{"compound": "Al–As bond cleavage in Al(OH)2(H2O)-AsH2 (a cluster model of AlAs) by HF in aqueous solution", "system": "3 additional explicit waters, etchant concentration 1 mol/L, via initial coordination of the entering group to the metal", "method": "ωB97M-V/SMD//B3LYP-D4", "remark": "this method missed its lab check; the metal has fewer neighbors than in many solids, so may react far more easily than its film; the metal may hold too few waters; ωB97M-V's barriers on metals are below measured ones", "ΔG‡(25 °C, largest rise from reactants or any earlier minimum) [kJ mol⁻¹]": 52.7, "log₁₀(k_TST/s⁻¹) per bond (25 °C, [etchant] = 1 M)": 3.6}
{"compound": "uncovered (110) face of copper", "system": "surface Cu atom (bonded to 11 Cu, and to Si of the adsorbate; 1.1 Å below the adsorbate-free surface's top heavy atom) beside the adsorbed product of the step SiH4 → SiH3* + H*, adsorbate coverage of 0.93 per nm²", "method": "RPBE ΔSCF on r2SCAN+rVV10 geometries", "remark": "its lab check passed, but had no case like this; the product may have lower forms", "Cu 2p3/2 core-level binding energy (CLBE, Fermi-level reference, aligned to one measured peak) [eV]": 933.05, "ΔBE(Cu 2p3/2) vs. the substrate peak [eV]": 0.24}
{"compound": "monoclinic HfO2", "space_group": "P21/c", "system": "yttrium–vacancy complex (Y_Hf–V_O), charge +1, on the O site with 3 Hf at 2.04 to 2.14 Å, atom: Y with 6 O at 2.15 to 2.30 Å, part of the defect", "method": "r2SCAN ΔSCF", "remark": "such values missed their lab check, which had only other elements", "ΔE_B(Y 3d) relative to Y_Hf (q = -1) [eV]": 0.91, "initial-state Y 3d binding-energy shift with respect to the Y_Hf defect with charge -1 [eV]": 0.97, "final-state contribution to the Y 3d core-level shift relative to Y on the Hf site in charge state -1 [eV]": -0.06}
{"compound": "In-site Hf near the a-HfO2/a-In2O3 interface", "system": "at a depth of 3.0 Å in amorphous In2O3 from interface 1, 6-fold coordinated by O", "method": "r²SCAN", "remark": "one site in one model; shallow levels aren't counted; includes a wider rearrangement of the stack", "stable charge state q at E_F = E_V (amorphous In2O3) [e]": 3, "stable defect charge for the Fermi level at the bottom of the conduction band of amorphous In2O3 [e]": 1}